crystal; symmetry; method; computed E_gap [eV]
AlGaSe3; No. 161; revM06; 2.48
CaBi2HfO6; R3; GW (G₀W₀@r2SCAN); 4.53